| Compound | System | Theory | Remark | Thickness coupling coefficient kt² [%] |
|---|---|---|---|---|
| wurtzite-structure Al0.67Sc0.33N with 12.5% of its cation sites occupied by In | stress-free, one quasi-random Al26Sc16In6N48 cell | r²SCAN+rVV10 | this method missed its lab check | 18.5 |
| Ti,C-codoped wurtzite Al0.75Sc0.25N with 8.33% of the cation sites occupied by Ti and 8.33% of the anion sites by C | stress-free, one quasi-random Al32Sc12Ti4C4N44 cell | r²SCAN+rVV10 | this method missed its lab check | 19.2 |
| wurtzite-type GaN with lithium substituted on 8.33% and silicon on 16.7% of the cation sites | stress-free, one quasi-random Ga36Si8Li4N48 cell | r²SCAN+rVV10 | not checked against measurements | 1.8 |
| wurtzite-type GaN with lithium substituted on 12.5% and tantalum on 12.5% of the cation sites | stress-free, one quasi-random Ga36Li6Ta6N48 cell | r²SCAN+rVV10 | not checked against measurements; functionals disagree widely | 0.1 |
| wurtzite-structure GaN with 50% of its cation sites occupied by Sc | (0001) film at 0% biaxial strain, one quasi-random Ga24Sc24N48 cell | r2SCAN meta-GGA | not checked against measurements | 23.0 |
| wurtzite-type AlN with calcium substituted on 8.33% and titanium on 8.33% of the cation sites | (0001) film at -2% biaxial strain, one quasi-random Al40Ca4Ti4N48 cell | DFT (PBEsol) | the same calculation in r2SCAN+rVV10 missed its lab check | 5.0 |
| wurtzite-structure AlN with 33.3% of its cation sites occupied by Y | (0001) film at +3% biaxial strain, one quasi-random Al32Y16N48 cell | r2SCAN meta-GGA | the same calculation in r2SCAN+rVV10 missed its lab check | 18.6 |
| Si,C-codoped wurtzite Al0.67Sc0.33N with 2.08% of the cation sites occupied by Si and 2.08% of the anion sites by C | stress-free, one quasi-random Al31Sc16SiCN47 cell | DFT (PBEsol) | the same calculation in r2SCAN+rVV10 missed its lab check | 23.8 |
| wurtzite-type Al0.75Sc0.25N with calcium substituted on 8.33% and titanium on 8.33% of the cation sites | stress-free, one quasi-random Al28Sc12Ti4Ca4N48 cell | r2SCAN meta-GGA | the same calculation in r2SCAN+rVV10 missed its lab check | 16.9 |
| wurtzite AlN with La on 33.3% of the cation sites | stress-free, one quasi-random Al32La16N48 cell | r2SCAN meta-GGA | the same calculation in r2SCAN+rVV10 missed its lab check | 3.0 |
| wurtzite AlN with Sc on 33.3% of the cation sites | (0001) film at -3% biaxial strain, one quasi-random Al32Sc16N48 cell | DFT-LDA | the same calculation in r2SCAN+rVV10 missed its lab check | 9.0 |
| wurtzite-structure Al0.67Sc0.33N with 8.33% of its cation sites occupied by Ga | (0001) film at -3% biaxial strain, one quasi-random Al28Sc16Ga4N48 cell | DFT (PBEsol) | the same calculation in r2SCAN+rVV10 missed its lab check | 6.9 |
| wurtzite-type Al0.75Sc0.25N with calcium substituted on 4.17% and hafnium on 4.17% of the cation sites | stress-free, one quasi-random Al32Sc12Hf2Ca2N48 cell | HSE06 hybrid DFT | the same calculation in r2SCAN+rVV10 missed its lab check | 17.4 |
| wurtzite Zn0.67Mg0.33O with uncompensated vacancies on 4.17% of the O sites | stress-free, one quasi-random Zn32Mg16O46 cell | HSE06 hybrid DFT | not checked against measurements | 9.8 |
| wurtzite-structure GaN with 8.33% of its cation sites occupied by La | (0001) film at +2% biaxial strain, one quasi-random Ga44La4N48 cell | r2SCAN meta-GGA | not checked against measurements | 3.4 |
| wurtzite-type AlN with lithium substituted on 4.17% and phosphorus on 4.17% of the cation sites | stress-free, one quasi-random Al44Li2P2N48 cell | DFT-LDA | the same calculation in r2SCAN+rVV10 missed its lab check | 8.3 |